At the DFT-r2SCAN level, Na3PO4 [Pmn2_1, #31] shows a maximum thickness-mode coupling k_t² for longitudinal bulk acoustic waves of 9.9 %, a maximum longitudinal piezoelectric coefficient d33 of 12.8 pC/N, a highest longitudinal piezoelectric stress constant of 0.63 C/m², a maximum effective transverse piezoelectric coefficient e31,f of 0.62 C/m², a largest g33 over all crystal orientations of 238.9 mV m/N and a maximum piezoelectric energy-harvesting FOM (e31,f)²/(ε_0ε_r) of 8.4 GPa.
At the r2SCAN, with HSE06's ε∞ level, Gd2WO6 [P2_12_12_1, #19] shows a maximum thickness-mode coupling k_t² for longitudinal bulk acoustic waves of 0.2 %, a largest g33 over all crystal orientations of 13.4 mV m/N, a maximum piezoelectric energy-harvesting FOM (e31,f)²/(ε_0ε_r) of 2.8 GPa and a maximum thickness-shear electromechanical coupling coefficient k² of 1.6 %.
At the DFT-r2SCAN level, YAl2N3 [Cmc2_1, #36] shows a maximum thickness-mode coupling k_t² for longitudinal bulk acoustic waves of 6.0 %, a maximum longitudinal piezoelectric coefficient d33 of 8.9 pC/N, a highest longitudinal piezoelectric stress constant of 1.65 C/m², a maximum effective transverse piezoelectric coefficient e31,f of 1.56 C/m², a largest g33 over all crystal orientations of 53.0 mV m/N and a maximum piezoelectric energy-harvesting FOM (e31,f)²/(ε_0ε_r) of 15.7 GPa.
At the DFT-r2SCAN level, MgAl2GeN4 [Pmn21] shows a maximum thickness-mode coupling k_t² for longitudinal bulk acoustic waves of 5.8 %, a maximum longitudinal piezoelectric coefficient d33 of 5.1 pC/N, a highest longitudinal piezoelectric stress constant of 1.31 C/m², a maximum effective transverse piezoelectric coefficient e31,f of 1.01 C/m², a largest g33 over all crystal orientations of 56.4 mV m/N and a maximum piezoelectric energy-harvesting FOM (e31,f)²/(ε_0ε_r) of 11.9 GPa.
According to DFT-r2SCAN, Al2CTe [Pna2_1, #33] has a maximum thickness-mode coupling k_t² for longitudinal bulk acoustic waves of 0.0 %, a maximum longitudinal piezoelectric coefficient d33 of 0.7 pC/N, a highest longitudinal piezoelectric stress constant of 0.08 C/m², a maximum effective transverse piezoelectric coefficient e31,f of 0.13 C/m², a largest g33 over all crystal orientations of 5.4 mV m/N and a maximum piezoelectric energy-harvesting FOM (e31,f)²/(ε_0ε_r) of 0.1 GPa.
According to DFT-r2SCAN, BaMgO2 [P3_121, #152] has a maximum thickness-mode coupling k_t² for longitudinal bulk acoustic waves of 2.5 %, a maximum longitudinal piezoelectric coefficient d33 of 7.9 pC/N, a highest longitudinal piezoelectric stress constant of 0.61 C/m², a maximum effective transverse piezoelectric coefficient e31,f of 0.95 C/m², a largest g33 over all crystal orientations of 69.3 mV m/N and a maximum piezoelectric energy-harvesting FOM (e31,f)²/(ε_0ε_r) of 8.5 GPa.
According to DFT-r2SCAN, ScC6As [P6_3mc, #186] has a maximum thickness-mode coupling k_t² for longitudinal bulk acoustic waves of 1.3 %, a highest longitudinal piezoelectric stress constant of 0.23 C/m², a maximum effective transverse piezoelectric coefficient e31,f of 0.35 C/m², a maximum piezoelectric energy-harvesting FOM (e31,f)²/(ε_0ε_r) of 2.1 GPa, a dh of 1.1 pC/N and a lowest eigenvalue of the piezoelectric strain tensor d_3jk (field along polar axis 3) of -1.5 pC/N.
At the DFT-r2SCAN level, Li2LaAlSe4 [I-42m, #121] shows a maximum thickness-mode coupling k_t² for longitudinal bulk acoustic waves of 0.0 %, a maximum longitudinal piezoelectric coefficient d33 of 0.9 pC/N, a highest longitudinal piezoelectric stress constant of 0.04 C/m², a maximum effective transverse piezoelectric coefficient e31,f of 0.33 C/m², a largest g33 over all crystal orientations of 6.4 mV m/N and a maximum piezoelectric energy-harvesting FOM (e31,f)²/(ε_0ε_r) of 0.7 GPa.
At the DFT-r2SCAN level, MgGaTiN3 [Cc, #9] shows a maximum thickness-mode coupling k_t² for longitudinal bulk acoustic waves of 8.1 %, a maximum longitudinal piezoelectric coefficient d33 of 12.6 pC/N, a highest longitudinal piezoelectric stress constant of 1.48 C/m², a maximum effective transverse piezoelectric coefficient e31,f of 1.32 C/m², a largest g33 over all crystal orientations of 90.1 mV m/N and a maximum piezoelectric energy-harvesting FOM (e31,f)²/(ε_0ε_r) of 13.7 GPa.
At the DFT-r2SCAN level, Na5LiAl2F12 [R3] shows a maximum thickness-mode coupling k_t² for longitudinal bulk acoustic waves of 18.7 %, a maximum longitudinal piezoelectric coefficient d33 of 26.3 pC/N, a highest longitudinal piezoelectric stress constant of 1.43 C/m², a maximum effective transverse piezoelectric coefficient e31,f of 0.77 C/m², a largest g33 over all crystal orientations of 163.1 mV m/N and a maximum piezoelectric energy-harvesting FOM (e31,f)²/(ε_0ε_r) of 3.9 GPa.
According to a symmetry test for piezoelectricity, SrZnO2 [Cmcm, #63] has a maximum thickness-mode coupling k_t² for longitudinal bulk acoustic waves of 0.0 %, a maximum longitudinal piezoelectric coefficient d33 of 0.0 pC/N, an absolute c-axis piezoelectric strain coefficient d33 of 0.0 pC/N, a highest longitudinal piezoelectric stress constant of 0.00 C/m², a maximum effective transverse piezoelectric coefficient e31,f of 0.00 C/m² and a largest g33 over all crystal orientations of 0.0 mV m/N.
According to DFT-r2SCAN, SiO2 [Cc] has a maximum thickness-mode coupling k_t² for longitudinal bulk acoustic waves of 1.1 %, a maximum longitudinal piezoelectric coefficient d33 of 2.4 pC/N, a highest longitudinal piezoelectric stress constant of 0.15 C/m², a maximum effective transverse piezoelectric coefficient e31,f of 0.13 C/m², a largest g33 over all crystal orientations of 69.3 mV m/N and a maximum piezoelectric energy-harvesting FOM (e31,f)²/(ε_0ε_r) of 0.5 GPa.
According to DFT-r2SCAN, CsNbO2F2 [Pc, #7] has a maximum thickness-mode coupling k_t² for longitudinal bulk acoustic waves of 47.4 %, a maximum longitudinal piezoelectric coefficient d33 of 106.9 pC/N, a highest longitudinal piezoelectric stress constant of 3.65 C/m², a maximum effective transverse piezoelectric coefficient e31,f of 5.22 C/m², a largest g33 over all crystal orientations of 180.0 mV m/N and a maximum piezoelectric energy-harvesting FOM (e31,f)²/(ε_0ε_r) of 63.0 GPa.
According to DFT-r2SCAN, Ba2MoO5 [P4mm, #99] has a maximum thickness-mode coupling k_t² for longitudinal bulk acoustic waves of 31.8 %, a maximum longitudinal piezoelectric coefficient d33 of 29.4 pC/N, a highest longitudinal piezoelectric stress constant of 3.01 C/m², a maximum effective transverse piezoelectric coefficient e31,f of 0.67 C/m², a largest g33 over all crystal orientations of 141.4 mV m/N and a dh of 32.0 pC/N.
At the DFT-r2SCAN level, PbTi2GeO6 [R3] shows a maximum thickness-mode coupling k_t² for longitudinal bulk acoustic waves of 27.4 %, a maximum longitudinal piezoelectric coefficient d33 of 38.1 pC/N, a highest longitudinal piezoelectric stress constant of 1.17 C/m², a maximum effective transverse piezoelectric coefficient e31,f of 0.90 C/m², a largest g33 over all crystal orientations of 299.3 mV m/N and a maximum piezoelectric energy-harvesting FOM (e31,f)²/(ε_0ε_r) of 2.4 GPa.
At the DFT-r2SCAN level, Mg3Al3N5 [R3m, #160] shows a maximum thickness-mode coupling k_t² for longitudinal bulk acoustic waves of 2.2 %, a maximum longitudinal piezoelectric coefficient d33 of 3.6 pC/N, a highest longitudinal piezoelectric stress constant of 0.83 C/m², a maximum effective transverse piezoelectric coefficient e31,f of 0.46 C/m², a largest g33 over all crystal orientations of 31.5 mV m/N and a maximum piezoelectric energy-harvesting FOM (e31,f)²/(ε_0ε_r) of 1.9 GPa.
According to DFT-r2SCAN, 27R-SiC [R3m] has a maximum thickness-mode coupling k_t² for longitudinal bulk acoustic waves of 0.0 %, a maximum longitudinal piezoelectric coefficient d33 of 0.2 pC/N, a highest longitudinal piezoelectric stress constant of 0.09 C/m², a maximum effective transverse piezoelectric coefficient e31,f of 0.04 C/m², a largest g33 over all crystal orientations of 1.9 mV m/N and a maximum piezoelectric energy-harvesting FOM (e31,f)²/(ε_0ε_r) of 0.0 GPa.
According to DFT-r2SCAN, NaCa2AlSe4 [Pmn2_1, #31] has a maximum thickness-mode coupling k_t² for longitudinal bulk acoustic waves of 1.4 %, a maximum longitudinal piezoelectric coefficient d33 of 4.2 pC/N, a highest longitudinal piezoelectric stress constant of 0.30 C/m², a maximum effective transverse piezoelectric coefficient e31,f of 0.13 C/m², a largest g33 over all crystal orientations of 45.0 mV m/N and a maximum piezoelectric energy-harvesting FOM (e31,f)²/(ε_0ε_r) of 0.2 GPa.
According to r2SCAN+rVV10, BaCdGeS4 [Fdd2, #43] has a maximum thickness-mode coupling k_t² for longitudinal bulk acoustic waves of 1.0 %, a maximum longitudinal piezoelectric coefficient d33 of 5.3 pC/N, a highest longitudinal piezoelectric stress constant of 0.21 C/m², a maximum effective transverse piezoelectric coefficient e31,f of 0.16 C/m², a largest g33 over all crystal orientations of 72.6 mV m/N and a maximum piezoelectric energy-harvesting FOM (e31,f)²/(ε_0ε_r) of 0.4 GPa.
At the DFT-r2SCAN level, Ba3Ti2O7 [Fmm2, #42] shows a maximum thickness-mode coupling k_t² for longitudinal bulk acoustic waves of 33.5 %, a maximum longitudinal piezoelectric coefficient d33 of 64.7 pC/N, a highest longitudinal piezoelectric stress constant of 4.88 C/m², a maximum effective transverse piezoelectric coefficient e31,f of 4.55 C/m², a largest g33 over all crystal orientations of 92.9 mV m/N and a maximum piezoelectric energy-harvesting FOM (e31,f)²/(ε_0ε_r) of 30.1 GPa.
At the a symmetry test for piezoelectricity level, pseudobrookite Sc2TiO5 shows a maximum thickness-mode coupling k_t² for longitudinal bulk acoustic waves of 0.0 %, a maximum longitudinal piezoelectric coefficient d33 of 0.0 pC/N, an absolute c-axis piezoelectric strain coefficient d33 of 0.0 pC/N, a highest longitudinal piezoelectric stress constant of 0.00 C/m², a maximum effective transverse piezoelectric coefficient e31,f of 0.00 C/m² and a largest g33 over all crystal orientations of 0.0 mV m/N.
At the DFT-r2SCAN level, ScAl3N4 [Pmn2_1, #31] shows a maximum thickness-mode coupling k_t² for longitudinal bulk acoustic waves of 12.8 %, a maximum longitudinal piezoelectric coefficient d33 of 11.9 pC/N, a highest longitudinal piezoelectric stress constant of 2.04 C/m², a maximum effective transverse piezoelectric coefficient e31,f of 1.68 C/m², a largest g33 over all crystal orientations of 87.8 mV m/N and a maximum piezoelectric energy-harvesting FOM (e31,f)²/(ε_0ε_r) of 23.5 GPa.
At the DFT-r2SCAN level, Hf3GeO8 [I-42m] shows a maximum thickness-mode coupling k_t² for longitudinal bulk acoustic waves of 8.9 %, a maximum longitudinal piezoelectric coefficient d33 of 65.3 pC/N, a highest longitudinal piezoelectric stress constant of 2.36 C/m², a maximum effective transverse piezoelectric coefficient e31,f of 6.24 C/m², a largest g33 over all crystal orientations of 149.4 mV m/N and a maximum piezoelectric energy-harvesting FOM (e31,f)²/(ε_0ε_r) of 105.5 GPa.
At the DFT-r2SCAN level, Ti3NbB3O13 [R3] shows a maximum thickness-mode coupling k_t² for longitudinal bulk acoustic waves of 1.7 %, a maximum longitudinal piezoelectric coefficient d33 of 3.0 pC/N, a highest longitudinal piezoelectric stress constant of 0.92 C/m², a maximum effective transverse piezoelectric coefficient e31,f of 0.67 C/m², a largest g33 over all crystal orientations of 20.8 mV m/N and a maximum piezoelectric energy-harvesting FOM (e31,f)²/(ε_0ε_r) of 2.5 GPa.
At the DFT-r2SCAN level, LiHoMgWN4 [Pc, #7] shows a maximum thickness-mode coupling k_t² for longitudinal bulk acoustic waves of 38.0 %, a maximum longitudinal piezoelectric coefficient d33 of 153.8 pC/N, a highest longitudinal piezoelectric stress constant of 2.52 C/m², a maximum effective transverse piezoelectric coefficient e31,f of 3.82 C/m², a largest g33 over all crystal orientations of 282.7 mV m/N and a maximum piezoelectric energy-harvesting FOM (e31,f)²/(ε_0ε_r) of 59.2 GPa.
At the DFT-r2SCAN level, TaO(AsO4) [Cc, #9] shows a maximum thickness-mode coupling k_t² for longitudinal bulk acoustic waves of 32.6 %, a maximum longitudinal piezoelectric coefficient d33 of 40.9 pC/N, a highest longitudinal piezoelectric stress constant of 7.72 C/m², a maximum effective transverse piezoelectric coefficient e31,f of 3.50 C/m², a largest g33 over all crystal orientations of 45.3 mV m/N and a maximum piezoelectric energy-harvesting FOM (e31,f)²/(ε_0ε_r) of 18.5 GPa.
According to DFT-r2SCAN, Sc4TiO8 [Cm, #8] has a maximum thickness-mode coupling k_t² for longitudinal bulk acoustic waves of 0.7 %, a maximum longitudinal piezoelectric coefficient d33 of 3.4 pC/N, a highest longitudinal piezoelectric stress constant of 0.56 C/m², a maximum effective transverse piezoelectric coefficient e31,f of 0.73 C/m², a largest g33 over all crystal orientations of 14.9 mV m/N and a dh of 1.2 pC/N.
At the DFT-r2SCAN level, Zn(OH)2·H2O [P31c, #159] shows a maximum thickness-mode coupling k_t² for longitudinal bulk acoustic waves of 9.2 %, a highest longitudinal piezoelectric stress constant of 0.43 C/m², a dh of 9.7 pC/N and a lowest eigenvalue of the piezoelectric strain tensor d_3jk (field along polar axis 3) of 1.7 pC/N.
At the DFT-r2SCAN level, ScAl2N3 [Cmc2_1, #36] shows a maximum thickness-mode coupling k_t² for longitudinal bulk acoustic waves of 19.8 %, a maximum longitudinal piezoelectric coefficient d33 of 19.9 pC/N, a highest longitudinal piezoelectric stress constant of 2.67 C/m², a maximum effective transverse piezoelectric coefficient e31,f of 2.41 C/m², a largest g33 over all crystal orientations of 103.6 mV m/N and a maximum piezoelectric energy-harvesting FOM (e31,f)²/(ε_0ε_r) of 36.8 GPa.
According to DFT-r2SCAN, BiGaO3 [R3c, #161] has a maximum thickness-mode coupling k_t² for longitudinal bulk acoustic waves of 39.6 %, a maximum longitudinal piezoelectric coefficient d33 of 189.2 pC/N, a highest longitudinal piezoelectric stress constant of 5.13 C/m², a maximum effective transverse piezoelectric coefficient e31,f of 9.04 C/m², a largest g33 over all crystal orientations of 150.3 mV m/N and a maximum piezoelectric energy-harvesting FOM (e31,f)²/(ε_0ε_r) of 96.0 GPa.
According to DFT-r2SCAN, CaGeN2 [P4_12_12, #92] has a maximum thickness-mode coupling k_t² for longitudinal bulk acoustic waves of 0.0 %, a maximum longitudinal piezoelectric coefficient d33 of 0.0 pC/N, a highest longitudinal piezoelectric stress constant of 0.00 C/m², a maximum effective transverse piezoelectric coefficient e31,f of 0.19 C/m², a largest g33 over all crystal orientations of 0.0 mV m/N and a maximum piezoelectric energy-harvesting FOM (e31,f)²/(ε_0ε_r) of 0.3 GPa.
According to r2SCAN+U, with HSE06's ε∞, TbFeO3 [R3c, #161] has a maximum thickness-mode coupling k_t² for longitudinal bulk acoustic waves of 25.8 %, a largest g33 over all crystal orientations of 88.8 mV m/N, a maximum piezoelectric energy-harvesting FOM (e31,f)²/(ε_0ε_r) of 4.4 GPa and a maximum thickness-shear electromechanical coupling coefficient k² of 10.5 %.